Simulation summary

Compound  Symmetry  System  Theory  Remark  Electronic DOS in a window of about ±0.4 eV centered on the Fermi energy [states/eV per atom]  Spin polarization near the Fermi level [%]  Total magnetic moment per cell [μ_B]  Largest atomic spin magnetic moment [μ_B]
Mn3Si  Fm-3m  Pt substituting for Si, 1 in 8  PBEsol  doubtful  0.995  57.99  6.204  2.194